First-principles data

crystalline Zr3HfC4 on a-HfO2, with 7 interfacial O atoms per nm² by r2SCAN (remark: a learned potential made the glass) => work function of the parted electrode 4.972 eV
crystalline Be on a-HfO2, with 7 interfacial O atoms per nm² by r2SCAN (remark: a learned potential made the glass) => work function of the parted electrode 3.814 eV, unrelaxed work of separation 3.643 J/m²
crystalline YZrN2 on amorphous HfO2 by r2SCAN (remark: a learned potential made the glass) => work function of the parted electrode 2.318 eV, unrelaxed work of separation 2.350 J/m²
crystalline Mo3VN4 on a-ZrO2 by r2SCAN (remark: a learned potential made the glass) => work function of the parted electrode 3.484 eV, unrelaxed work of separation 2.177 J/m²
largely disordered AlBe on a-Al2O3, with 4.5 interfacial O atoms per nm² by r2SCAN (remark: a learned potential made the glass) => work function of the parted electrode 4.386 eV
largely disordered ZnZr on a-HfO2, with 4.5 interfacial O atoms per nm² by r2SCAN (remark: a learned potential made the glass) => work function of the parted electrode 4.007 eV
crystalline Cu3Ta on a-HfO2, with 4.5 interfacial O atoms per nm² by r2SCAN (remark: a learned potential made the glass) => work function of the parted electrode 5.087 eV, unrelaxed work of separation 3.040 J/m²
crystalline Pd3Pt on a-HfO2, with 7 interfacial O atoms per nm² by r2SCAN (remark: a learned potential made the glass) => work function of the parted electrode 6.398 eV, unrelaxed work of separation 1.673 J/m²
crystalline Zr3NbN4 on a-HfO2, with 4.5 interfacial O atoms per nm² by r2SCAN (remark: a learned potential made the glass) => work function of the parted electrode 5.585 eV
crystalline Ta3W on amorphous HfO2 by r2SCAN (remark: a learned potential made the glass) => work function of the parted electrode 3.819 eV, unrelaxed work of separation 3.422 J/m²
Mn3Al on a-ZrO2 by r2SCAN (remark: a learned potential made the glass) => work function of the parted electrode 4.134 eV, unrelaxed work of separation 2.570 J/m²
NbSi3 on a-Al2O3 by r2SCAN (remark: a learned potential made the glass) => work function of the parted electrode 4.668 eV, unrelaxed work of separation 1.321 J/m²
Sr on a-Al2O3 by r2SCAN (remark: a learned potential made the glass) => work function of the parted electrode 2.545 eV
crystalline HfVN2 on a-Al2O3, with 2 interfacial O atoms per nm² by r2SCAN (remark: a learned potential made the glass) => work function of the parted electrode 4.368 eV, unrelaxed work of separation 2.872 J/m²
MnSc on a-Al2O3 by r2SCAN (remark: a learned potential made the glass) => work function of the parted electrode 3.003 eV, unrelaxed work of separation 3.100 J/m²
crystalline HfSc on amorphous HfSiO4 with 7 O/nm² between them by r2SCAN (remark: a learned potential made the glass) => work function of the parted electrode 3.306 eV, unrelaxed work of separation 2.070 J/m²
Hf on a-HfSiO4 by r2SCAN (remark: a learned potential made the glass) => work function of the parted electrode 3.421 eV, unrelaxed work of separation 2.792 J/m²
crystalline TiAlN2 on a-HfSiO4, with 2 interfacial O atoms per nm² by r2SCAN (remark: a learned potential made the glass) => work function of the parted electrode 4.373 eV, unrelaxed work of separation 2.904 J/m²
crystalline Y on amorphous Al2O3 with 2 O/nm² between them by r2SCAN (remark: a learned potential made the glass) => work function of the parted electrode 3.137 eV, unrelaxed work of separation 4.592 J/m²
crystalline VC on a-ZrO2, with 4.5 interfacial O atoms per nm² by r2SCAN (remark: a learned potential made the glass) => work function of the parted electrode 5.331 eV
largely disordered Cd3Ca on a-Al2O3, with 2 interfacial O atoms per nm² by r2SCAN (remark: a learned potential made the glass) => work function of the parted electrode 3.455 eV, unrelaxed work of separation 2.550 J/m²
crystalline Tc3Ta on a-Al2O3, with 7 interfacial O atoms per nm² by r2SCAN (remark: a learned potential made the glass) => work function of the parted electrode 5.144 eV, unrelaxed work of separation 1.976 J/m²
CoTc on amorphous HfO2 by r2SCAN (remark: a learned potential made the glass) => work function of the parted electrode 4.309 eV, unrelaxed work of separation 2.502 J/m²
crystalline MoZrN2 on a-Al2O3 by r2SCAN (remark: a learned potential made the glass) => work function of the parted electrode 2.899 eV, unrelaxed work of separation 2.028 J/m²
largely disordered BaTi on a-Al2O3, with 2 interfacial O atoms per nm² by r2SCAN (remark: a learned potential made the glass) => work function of the parted electrode 2.491 eV, unrelaxed work of separation 3.187 J/m²
largely disordered Y3Rh on a-HfO2, with 2 interfacial O atoms per nm² by r2SCAN (remark: a learned potential made the glass) => work function of the parted electrode 3.012 eV, unrelaxed work of separation 3.746 J/m²
Pt3Ru on a-Al2O3 by r2SCAN (remark: a learned potential made the glass) => work function of the parted electrode 5.211 eV, unrelaxed work of separation 1.267 J/m²
Co3Ir on a-HfO2 by r2SCAN (remark: a learned potential made the glass) => work function of the parted electrode 4.450 eV, unrelaxed work of separation 2.036 J/m²
crystalline W3NbC4 on a-HfO2, with 2 interfacial O atoms per nm² by r2SCAN (remark: a learned potential made the glass) => work function of the parted electrode 5.576 eV, unrelaxed work of separation 3.297 J/m²
crystalline IrMo on a-HfSiO4 by r2SCAN (remark: a learned potential made the glass) => work function of the parted electrode 4.855 eV, unrelaxed work of separation 1.763 J/m²
crystalline NbPd on amorphous ZrO2 by r2SCAN (remark: a learned potential made the glass) => work function of the parted electrode 4.114 eV, unrelaxed work of separation 3.021 J/m²
largely disordered Ti3Ba on a-ZrO2 by r2SCAN (remark: a learned potential made the glass) => work function of the parted electrode 2.673 eV, unrelaxed work of separation 4.539 J/m²